DFT results

- KNaF2 in R-3m, +4.5% shear strain between [11-20] and [0001]: CHGNet 0.3.0 (machine-learned potential) E_strain 1.949 meV/atom, shear stress τ 0.897 GPa
- alpha-Sn2P2O7 in P21/c, -1.5% biaxial strain in the (001) plane: PBEsol E_strain 2.370 meV/atom, average in-plane stress (tensile positive) -1.326 GPa
- MgCo2O4 in Pmmn, -1.2% biaxial strain in the (100) plane: r²SCAN E_strain 3.349 meV/atom, average in-plane stress (tensile positive) -4.795 GPa
- BaSrZr2O6 in Amm2, -2.4% uniaxial strain along [001]: SevenNet-0 (machine-learned potential) E_strain 5.169 meV/atom, uniaxial stress (tension positive) -4.464 GPa
- CaCu2O4 in I41/a, -3% biaxial strain in the (001) plane: MACE-MPA-0 (machine-learned potential) E_strain 13.15 meV/atom, average in-plane stress (tensile positive) -6.526 GPa
- Sr2BiAsO6 in I4/m, -4.5% biaxial strain in the (001) plane, other dimensions held: PET-OMat-S+D3(BJ) (machine-learned potential) E_strain 58.64 meV/atom, average in-plane stress (tensile positive) -16.98 GPa
- germanium monoselenide (GeSe), 2D form, -1% biaxial strain in its plane: PET-OMAD-S (machine-learned potential) E_strain 1.721 meV/atom, mean in-plane 2D stress (positive = tensile) -0.696 N/m
- Sr2TiNbO6 in P4/mmm, -3% biaxial strain in the (001) plane: PET-OMat-S (machine-learned potential) E_strain 29.13 meV/atom, average in-plane stress (tensile positive) -12.83 GPa
- SiSn in P3m1, -1.5% biaxial strain in the (0001) plane: GFN1-xTB (tight binding) E_strain 3.347 meV/atom, average in-plane stress (tensile positive) -1.308 GPa
- Ge3Si2 in R-3m, +2.4% biaxial strain in the (0001) plane, other dimensions held: PET-OMAD-S (machine-learned potential) E_strain 13.44 meV/atom, average in-plane stress (tensile positive) 3.980 GPa
- GaAl in C2/m, +1% biaxial strain in the (001) plane: MACE-MPA-0 (machine-learned potential) E_strain 0.747 meV/atom, average in-plane stress (tensile positive) 0.683 GPa
- BiIn2GaSe6 in R3, +1.8% shear strain between [11-20] and [0001]: PET-OMat-S (machine-learned potential) E_strain 0.380 meV/atom, shear stress τ 0.263 GPa
- SnGe2SiO8 in C2/m, -0.5% uniaxial strain along [001]: rigid-ion Morse (force field) E_strain 0.234 meV/atom, uniaxial stress (tension positive) -1.555 GPa
- Cu2O in Pn-3m, -1.2% biaxial strain in the (111) plane: revPBE+D3 E_strain -0.657 meV/atom, average in-plane stress (tensile positive) 0.450 GPa
- berlinite (aluminium phosphate) in P3121, -2.4% biaxial strain in the (11-20) plane, other dimensions held: r²SCAN E_strain 5.630 meV/atom, average in-plane stress (tensile positive) -2.478 GPa
- SrLa2Cu2O6 in I4/mmm, -2% uniaxial strain along [100]: SevenNet-l3i5 (machine-learned potential) E_strain 3.283 meV/atom, uniaxial stress (tension positive) -3.948 GPa
- corundum-type gallium(III) oxide, +1% uniaxial strain along [0001]: GFN1-xTB (tight binding) E_strain 0.582 meV/atom, uniaxial stress (tension positive) 1.789 GPa
- chalcopyrite silver aluminium selenide in I-42d, -1.5% biaxial strain in the (110) plane: PBE+D3(BJ) E_strain 2.810 meV/atom, average in-plane stress (tensile positive) -1.219 GPa
- SnSi9 in I-4m2, +0.5% uniaxial strain along [001]: GFN1-xTB (tight binding) E_strain 0.147 meV/atom, uniaxial stress (tension positive) 0.415 GPa
- AlSc2N3 in Immm, +1% uniaxial strain along [001]: PBE E_strain 1.227 meV/atom, uniaxial stress (tension positive) 3.853 GPa
- CuPt-ordered Ga2PAs in R3m, -2% uniaxial strain along [11-20]: GFN1-xTB (tight binding) E_strain 2.750 meV/atom, uniaxial stress (tension positive) -1.948 GPa
- Ta2NbSi6 in C222, +2.25% shear strain between [100] and [001]: PET-OMAD-S (machine-learned potential) E_strain 2.647 meV/atom, shear stress τ 2.667 GPa
- Ni2GeSi in Pmn21, +2% uniaxial strain along [100]: PET-OMAD-S (machine-learned potential) E_strain 0.831 meV/atom, uniaxial stress (tension positive) 1.124 GPa
- lanthanum niobate (LaNbO4) in I41/a, +1.5% biaxial strain in the (001) plane, other dimensions held: r²SCAN E_strain 6.010 meV/atom, average in-plane stress (tensile positive) 4.352 GPa
- 4H-tin(IV) sulfide in P63mc, +1.6% biaxial strain in the (0001) plane: PBE+D3 E_strain 5.009 meV/atom, average in-plane stress (tensile positive) 2.100 GPa
- zinc-blende ZnS in F-43m, -1.5% biaxial strain in the (001) plane: PET-OMat-S (machine-learned potential) E_strain 2.676 meV/atom, average in-plane stress (tensile positive) -1.423 GPa
- PtS2, sheet, +4.8% biaxial strain in its plane: rSCAN E_strain 57.21 meV/atom, mean in-plane 2D stress (positive = tensile) 4.956 N/m
- FeCoNi2 in Pmm2, -1% uniaxial strain along [001]: MACE-MPA-0 (machine-learned potential) E_strain 0.803 meV/atom, uniaxial stress (tension positive) -2.338 GPa
- HfZr2N3 in P-3m1, +1.2% uniaxial strain along [11-20]: PET-OMAD-S (machine-learned potential) E_strain 1.543 meV/atom, uniaxial stress (tension positive) 3.529 GPa
- BaSnZr2O6 in Pmm2, +1% biaxial strain in the (001) plane: PBEsol E_strain 2.146 meV/atom, average in-plane stress (tensile positive) 2.358 GPa
- Ga3AlO6 in Cm, +2.4% uniaxial strain along [100]: CHGNet 0.3.0 (machine-learned potential) E_strain 2.214 meV/atom, uniaxial stress (tension positive) 2.786 GPa
- low cristobalite (silicon dioxide), -1.5% biaxial strain in the (001) plane: PBEsol E_strain 1.721 meV/atom, average in-plane stress (tensile positive) -0.796 GPa